| compound | symmetry | system | functional | remark | result |
|---|---|---|---|---|---|
| reaction Cu(Me-amd)* → Cu* + Me-amd* on Al-terminated θ-CuAl2(001) precovered with 2.2 Me-amd per nm² | - | 1.83 nm² cell, Me-amd: N,N'-dimethylacetamidinate | r²SCAN+rVV10//rev-vdW-DF2 | the same calculation in rev-vdW-DF2 missed its lab check on clean surfaces' barriers; the surface itself rearranges; it may split as it lands; the layer has a lower arrangement that the search missed; the saddle has no imaginary mode on a rigid slab | energy barrier for the surface reaction from the adsorbed initial state 0.11 eV |
| amorphous ZnSnO3 network | - | reaction Sn-O + NH3 → Sn-NH2 + H-O of one molecule with one Sn-O bond, lowest found in a search over such bonds | PBE0-D3(BJ) on r²SCAN+rVV10 geometries | barely checked against measurements; a learned potential made the glass; probably about 0.2 eV too low, to judge by coupled cluster on molecules; the search is unsure in glasses with a metal; the attacked bond doesn't fully break; includes a lasting rearrangement of the glass; a higher saddle may lie on the way | saddle-point energy (isolated molecule + pristine glass taken as zero) 1.06 eV |
| hydroxylated monoclinic ZrO2(-111), with 4.5 bridging OH per nm² | - | band of the O-H stretch of OH bonded to Hf and Zr (one mode per cell) at the reacting site after the step O-HfCl3* + H2O → O-HfCl2(OH)* + HCl (earlier: HfCl4 binds at O-H and loses Cl as HCl), 1.3 nm² cell | rev-vdW-DF2 | such values missed their lab check in r2SCAN+rVV10; the product may have lower forms | harmonic wavenumber 3610 cm⁻¹ |
| a-Al2O3 (7.2 OH/nm²) | - | O atom (bonded to C and Si; one of 2 alike) of intact adsorbed (3-aminopropyl)triethoxysilane, coverage 0.45 per nm² | r²SCAN on r²SCAN+rVV10 geometries | one small patch, and a learned potential made the glass; the surface is metastable, as it has a lower form | O Bader charge (ground state) -1.41 e; Bader charge on core-ionised O, counting the hole's positive charge -0.79 e; screening electrons gained by the adsorbate with the core hole (Bader count, which overstates charge transfer) 0.07; spread of the O 1s initial-state shifts across like atoms (highest minus lowest) 0.14 eV |
| polar orthorhombic HfO2 | Pca21, orthorhombic | Al–F defect pair (AlHf–FO), charge +1, spin 1/2, on the O site with 3 Hf at a mean 2.10 Å, about C1 symmetry, nucleus: F with 2 Hf at 2.10 to 2.24 Å and 1 Al at 2.32 Å, part of the defect, 2.92 Å from the atom with the most spin | hybrid DFT (HSE06) | a lower, rearranged state exists; the electron may be partly the host's own; in a test radical the isotropic part was over 25% off the all-electron value | smallest-magnitude ¹⁹F HFC tensor principal component -5.06 MHz; middle-magnitude ¹⁹F HFC tensor principal component -9.78 MHz; ¹⁹F principal hyperfine coupling constant (largest in magnitude) -10.7 MHz; core-polarization contribution to the isotropic ¹⁹F hyperfine constant 0.49 MHz |
| zincblende ZnS with 41.7% Mg cation substitution | - | stress-free, one quasi-random Zn28Mg20S48 cell | r²SCAN+rVV10 | not checked against measurements | a-axis lattice constant 5.485 Å |
| rutile O2Sn | P42/mnm, tetragonal | Ir substitutional on Sn (IrSn), charge +2, spin 1/2, about D2h symmetry, nucleus: Sn with 6 O at 2.04 to 2.24 Å, 3.77 Å from the atom with the most spin, mean of 4 alike | r²SCAN on HSE06 geometries | - | site spin magnetisation (Voronoi-cell integration) 0.003 electrons |
| bond-breaking step that turns adsorbed CHN(CH)CHCHN into adsorbed CHN(C)CHCHN plus hydrogen adatom on Co/Si-terminated CoSi2(110) | - | - | r²SCAN+rVV10//rev-vdW-DF2 | not checked against measurements; the surface itself rearranges | reaction energy for separately adsorbed reactants and products 0.05 eV |
| α-cristobalite SiO2(101) surface with 4.9 single silanols/nm² | - | etch step (*O)SiF3 + HCl(g) + NH3(g) → *OH + NH3(g) + SiClF3(g) (HCl breaking the last Si-O back bond, with NH3 as the proton's relay; once the site has reacted with 2 HF), 1.63 nm² cell | r²SCAN+rVV10 | this method missed its lab check on barriers; a better way to the gas may need less; a higher saddle may lie on the way; a proton is already shared or passed in the adsorbed state; the saddle covers only a later part of the step | effective activation energy Ea,eff (largest rise from any state to any subsequent state, desorption included) 2.61 eV |
| lone Ag adatom on stepped Al(111) at the B step (triangular microfacet) | - | - | transition-state theory on r²SCAN+rVV10 | this method missed its lab check on barriers; the prefactor is assumed, and may be tenfold off | step-edge exchange rate per path for adatom descent at 25 °C 5.2e+10 s⁻¹ |
| gas-phase oxidative addition Ru(tmm)(CO)2 + H2S → RuH(tmm)(SH)(CO)2 | - | tmm: trimethylenemethane | transition-state theory with Eckart tunneling on ωB97M-V//ωB97X-D3(BJ) | this method missed its lab check on rates; needs a change of spin, so may be far slower; may be far slower at low pressure; a path in another spin may be far faster | log_10 P_rxn per collision (triplet PES, T = 100 °C, high-pressure limit) -21.5; log_10 P_rxn per collision (triplet PES, T = 200 °C, high-pressure limit) -17.7; log_10 P_rxn per collision (triplet PES, T = 300 °C, high-pressure limit) -15.1; log_10 P_rxn per collision (triplet PES, T = 400 °C, high-pressure limit) -13.3 |
| 2H-MoTe2 (P63/mmc) with V on 3.12% of the Mo sites (4.1×10²⁰ cm⁻³) | - | bulk layered crystal, periodic array of neutral dopants, at the undoped r2SCAN+rVV10 lattice, no spin-orbit coupling | r²SCAN on r²SCAN+rVV10 geometries | not checked against measurements | projection of the CBM state onto V 2.1 %; CBM exchange splitting ΔEex (minority − majority) 0.003 eV |
| cubic In2O3 | - | Al–Zn defect pair (AlIn–ZnIn), charge 0, spin 1/2, on the In site with 6 O at a mean 2.18 Å and the In site with 6 O at a mean 2.19 Å, about C1 symmetry, nucleus: Al with 6 O at 1.91 to 2.02 Å, part of the defect, 1.99 Å from the atom with the most spin | r²SCAN on HSE06 geometries | a lower, rearranged state exists | quadrupole coupling constant CQ(²⁷Al) 4.25 MHz; site spin magnetisation (Voronoi-cell integration) -0.009 electrons |
| otherwise H-terminated Ge(001)-(2×1) | - | reaction C(CH3)3* → H* + CH2C(CH3)2(g) (β-hydride elimination; the group's β H atom goes to the Ge atom that bore the alkyl) at the two atoms of one dimer (Ge-C(CH3)3 and Ge-H), 2.56 nm² cell | r²SCAN+rVV10 | - | H-Ge bond length of the newly formed bond in the product 1.54 Å |
| amorphous oxide of Ga and Zn in the atomic ratio 1:1 | - | O atom (bonded to 1 Ga and 2 Zn; 3.36 Å from the defect) at interstitial H (charge -1; as H on metal; nearest metals Zn at 1.6 Å, Zn at 2.0 Å, Zn at 3.2 Å, Ga at 3.2 Å and Zn at 3.5 Å) | HSE06 on r²SCAN geometries | such values missed their lab check; a learned potential made the glass; usually not the lowest form at this charge; the sign means little, as η is near 1 | ¹⁷O quadrupole coupling constant (C_Q) 4.83 MHz |
| isolated ruthenium adatom on the (111) surface of silver subjected to 1.5% tensile biaxial strain | - | - | r²SCAN+rVV10 | - | shortest distance to an Ag atom at the most stable adsorption site 2.68 Å; adsorption height at the most stable site, measured from the clean surface's topmost atom 1.98 Å; Bader charge at the lowest-energy site 0.16 e; absolute value of the Hirshfeld-projected spin moment on the adatom, most stable site 2.89 μ_B; ΔE_hcp-fcc 0.016 eV |
| zincblende CSi | - | N in an interstitial position (N_{i}), net spin 0 μB at charge +1 and 1 μB at charge 0 | hybrid DFT (HSE06) | the spin is unsure | trap level Et − Ev (+/0) 1.11 eV; donor ionization energy (+/0) 1.11 eV |
| the aqueous cleavage of the Sn-O bond of Sn(OH)3-OSn(OH)3 (a cluster model of SnO2) by F⁻ | - | 6 further explicit waters, etchant at 1 mol/L, a path on which the metal first binds the new group | LC-ωPBE-D3(BJ)/SMD//B3LYP-D4 | this method missed its lab check; the change with temperature is unreliable; rough, as its top isn't a saddle; the metal has fewer neighbors than in many solids, so may react far more easily than its film; the metal may hold too few waters; ωB97M-V's barriers on metals are below measured ones; forms with a further bridge, which can be much lower, were left out | log10 of the Eyring rate constant per bond (s⁻¹) at 80 °C and 1 M etchant 6.3 |
| tetragonal O4SiZr | I41/amd, tetragonal | oxygen divacancy (VO–VO), charge -2 | DFT (r2SCAN) | such values missed their lab check; the frozen core may make Si's shifts 10 to 20% too large | silicon 2p initial-state core-level shift (CLS) in binding energy with respect to the pristine crystal, for the one atom with the lower value among 2 inequivalent types 2.0 Å from the center of the defect -1.22 eV; initial-state chemical shift of the silicon 2p binding energy, referenced to the perfect lattice, for the atom with the higher value of 2 distinct kinds lying 2.0 Å from the centre of the defect -1.10 eV |
| A-type La2O3 | - | Hf substitutional on La (HfLa), net spin 1 μB at charge 0 and 0 μB at charge -1, in a metastable form at charge 0 | HISS | one charge is never the lowest (negative U); such values missed their lab check | energy released on relaxing charge state 0 from the equilibrium geometry of charge state -1 to its own 0.88 eV; electron–phonon coupling strength (Huang–Rhys factor) in charge state 0, from the geometry of charge state -1 26; effective phonon energy ħΩ in charge state 0, along the 0/-1 configuration coordinate 27 meV; energy released on relaxing charge state -1 from the equilibrium geometry of charge state 0 to its own 0.70 eV; electron–phonon coupling strength (Huang–Rhys factor) in charge state -1, from the geometry of charge state 0 20; effective phonon energy ħΩ in charge state -1, along the 0/-1 configuration coordinate 25 meV |
| cubic ordered In0.25Al0.75As | P-43m, cubic | La substitutional on In (LaIn), an ordered alloy | DD-RSH-CAM | - | r_min(La–As), charge state q = +1 2.85 Å; magnitude of the La displacement from its lattice site for defect charge +1 0.41 Å; r_min(La–As), charge state q = 0 2.84 Å; magnitude of the La displacement from its lattice site for defect charge 0 0.06 Å |
| Ni(CH2CHCH2)2* on Si-terminated NiSi2(111) precovered with 15.6 Si*/nm² | - | 1.15 nm² cell | RPBE//rev-vdW-DF2 | the same calculation in rev-vdW-DF2 missed its lab check on clean surfaces | E_ads (negative if bound) -0.54 eV; ΔΔE_ads vs. clean surface (positive = weaker binding) 0.98 eV |
| transition state of the gas-phase protolysis Ru(Me-amd)2(CO)2 + (CH3)3CNH2 → Ru((CH3)3CNH)(Me-amd)(CO)2 + HMe-amd | - | singlet path; HMe-amd: N,N'-dimethylacetamidine, Me-amd: N,N'-dimethylacetamidinate | ωB97X-D3(BJ) | - | absolute value of the imaginary frequency 552 cm⁻¹; Hirshfeld partial charge summed over the first reactant's atoms 0.09 e |
| tetragonal N3Nb4 | I4/mmm, tetragonal | vanadium substitutional on Nb, the lowest of the inequivalent sites | DFT (r2SCAN) | - | partial charge on vanadium from Bader analysis 1.34 e; magnetic moment on the V atom 1.57 μ_B; defect relaxation volume -2.7 Å3; minimum V-N distance 2.14 Å |
| product-side complex of the gas-phase protolysis Ti(N(CH3)2)4 + H2O2 = Ti(N(CH3)2)3(OOH) + HN(CH3)2 | - | singlet | r²SCAN-D4//ωB97X-D3(BJ) | not checked against measurements | ΔH_298 with respect to the isolated reactants -143.3 kJ/mol |
| reaction Mo((CH3)3CN)2(N(CH3)2)2* → Mo((CH3)3CN)2(CH3NCH2)(N(CH3)2)* + H* on Si-terminated tetragonal MoSi2(112) precovered with 4.8 H per nm² | - | 1.65 nm² cell | r²SCAN+rVV10//rev-vdW-DF2 | the same calculation in rev-vdW-DF2 missed its lab check on clean surfaces' barriers; the barrier may be far too high, as the path may not begin at the reactant's lowest pose; the surface itself rearranges; the layer rearranges into a higher form than its reference, and a lower one may exist | energy barrier for the surface reaction from the adsorbed initial state 1.07 eV; transition-state energy referenced to the vapor-phase reactant -2.18 eV; transition-state energy relative to that on the clean surface, both referenced to the gas phase -0.19 eV |
| Zn2SnO4 (P4122) with Ta on 6.25% of the Zn sites (1.5×10²¹ cm⁻³) | - | periodic array of neutral dopants, site beside 6 O, at the undoped r2SCAN lattice, site symmetry 1, no spin-orbit coupling | LAK on r²SCAN geometries | not checked against measurements; its carriers are neither clearly free nor bound | calculated mean energy of the lowest minority-channel dopant-induced gap band relative to the valence-band maximum 0.11 eV; calculated lower band edge of the lowest impurity band in the minority-spin channel inside the gap, above the valence-band top 0.01 eV; calculated E_top − E_VBM of the lowest minority-spin in-gap impurity band 0.22 eV; electron filling of the lowest-energy minority-spin impurity band in the bandgap 100 %; Ta character of the lowest minority spin in-gap impurity band 1 %; projected weight on the tantalum dopant's neighbours of the lowest minority-spin impurity band in the band gap 7 % |
| interstitial H near the interface of amorphous Al2O3 on monolayer MoS2 | - | 6.5 Å into the amorphous Al2O3 from interface 1, bonded to 1 O at charge +1, bonded to 2 Al at charge -1 | r²SCAN+rVV10 | one site in one model; shallow levels aren't counted | stable charge state across the band gap of monolayer MoS2 1 e |
| hexagonal Re | P63/mmc, hexagonal | N interstitial migration | r²SCAN+rVV10 on rescaled r²SCAN geometries | the same calculation in r2SCAN missed its lab check on diffusivities | migration barrier for 3D diffusion without ZPE correction 2.01 eV; 3D diffusion barrier with r2SCAN zero-point correction 1.99 eV |
| In-Ga-Zn oxide (amorphous, 5:1:6 metal atomic ratio) | - | Zn atom (bonded to 4 O; 3.08 Å from the defect) at interstitial H (charge -1; as a hydroxyl; nearest metals Ga at 2.4 Å, In at 2.5 Å, Ga at 2.5 Å, Zn at 2.6 Å and Zn at 2.6 Å) | DFT (r2SCAN) | not checked against measurements; a learned potential made the glass; it may ionize in a larger cell; metals trap two of the electrons, and in HSE06 such forms are almost never as stable as charge +1; includes a lasting rearrangement of the glass; without the cell's charged background, about 0.2 eV higher per unit of positive charge; with the core hole its sign may differ | initial-state chemical shift of the Zn 1s binding energy from its mean in the defect-free film -0.23 eV; initial-state Zn 1s core-level binding energy shift relative to the same atom in the defect-free structure -0.20 eV |
| bare InN(11-20) | - | reaction GaH(g) → GaH* (adsorption of a growth species), 1.40 nm² cell | r²SCAN+rVV10 | not checked against measurements | Ead (< 0 for a bound adsorbate) -2.95 eV |
| cubic ordered AlSb0.75As0.25 | P-43m, cubic | Ru substitutional on Al (RuAl), an ordered alloy | r²SCAN+rVV10 with HSE06 band edges | spin-orbit coupling matters here, and is left out; less sure for a partly filled d or f shell | trap level Et − Ev (+/0) 0.58 eV; donor ionization energy (+/0) 0.84 eV; acceptor ionization energy (0/−) 1.21 eV; trap depth Ec − Et (0/−) 0.21 eV |